DFT results

SnGe2Te2Se (Cmc2_1, no. 36) by r2SCAN+rVV10 → single-layer ionisation potential 5.17 eV, χ (monolayer) 3.50 eV, out-of-plane distance between a layer's outermost nuclei 2.13 Å, centre-to-centre layer separation in the crystal 5.67 Å, shortest interatomic distance between layers 3.74 Å
TiW5 (Cmmm, no. 65), (001)-oriented surface, top layer TiW2, then 3 W and, on the other side, top layer 3 W, then TiW2 by r2SCAN → mean specific surface energy 3.30 J/m2, average of the principal surface stresses (mean of both faces, tension positive) 4.2 N/m
Y4Zr3O12 (P-1, no. 2), electron self-trapping by r2SCAN → self-trapping energy 0.49 eV, depth of the level below the bottom of the conduction band 1.52 eV, energy cost of the lattice distortion 1.03 eV
Ag3AsS4 (Pmn2_1, no. 31), S_As center, in the growth that favours it most by r2SCAN with HSE06 band edges → E_f(q = +1, E_F = E_VBM) 1.03 eV, E_f(q = 0, E_F = E_VBM) 1.76 eV, E_f(q = -1, E_F = E_VBM) 2.78 eV
BaCoO2 (P3121), (01-12) surface, ending in O over O and Co by r2SCAN+U → out-of-plane displacement of outer oxygen atoms (positive away from the slab centre) -0.33 Å
beta-Ga2O3 (C2/m), Be on Ga's site next to Zn on Ga's site by HSE06 (remark: the host may rearrange around Be_Ga–Zn_Ga(+2)) → net magnetic moment of the defect with charge +2 2 μB
Sc2NiGeSi (C2/m, no. 12), (010)-oriented surface, top layer Sc2NiGeSi, then Sc2NiGeSi by r2SCAN → directionally averaged tensile surface stress 1.2 N/m
A15 Cr3Si, chromium vacancy diffusion, path: the easiest by r2SCAN on a learned potential's paths → E_mig 1.32 eV